TiZrGe2O8 (Immm), neutral V_{Zr}, 48-atom simulation cell by DFT (LDA) (remark: doubtful: the moment doesn't fit the electron count, so bands are partly filled on this k-mesh) -> net spin magnetization integrated over the cell 2.888 Bohr magnetons, maximum site-projected spin moment 0.574 Bohr magnetons